Simulation summary

formula	case	method	remark	d_min(Ta-Al) [Å]	d_min(Ta-Cu) [Å]	net atomic charge of the Ta solute from Bader analysis [e]	additional expansion perpendicular to the boundary plane vs. the clean boundary [Å]
Ta substituting for Al at the Σ5 (310)[001] symmetric tilt grain boundary in θ-CuAl2	segregant areal density 2.2 nm^-2	r2SCAN meta-GGA	may include another fault beside the boundary	2.69	2.90	-0.28	-0.03